First-principles data

With DFT-r2SCAN, we obtain for YZr3Al8 (R3m) a DOS at E$_F$ of 0.40 per eV per atom.
Calculations on Hf$_2$CrNi (#123) with DFT-r2SCAN yield a DOS at E$_F$ of 0.83 per eV per atom.
With DFT-r2SCAN, we obtain for YHf$_2$Ga$_4$ (#139) a DOS at E$_F$ of 0.57 per eV per atom.
Calculations on BaPt4Ge4 (I4/m) with DFT-r2SCAN yield a DOS at E$_F$ of 0.29 per eV per atom.